Calculated properties

compound, space group, case, functional, remark, net spin moment of the cell [μB], largest spin moment on one atom [μB]
Zr2TiGeO8, No. 8, "oxygen-site nitrogen (site 6 of 8), N doping level: 12.5%", GGA-PBE, -, 1, 0.761
Nb2OC, No. 44, "neutral niobium vacancy (next to 4 C and 2 O), 36-site supercell", GGA-PBEsol, "doubtful: the moment doesn't fit the electron count, so bands are partly filled on this k-mesh", 0.661, 0.037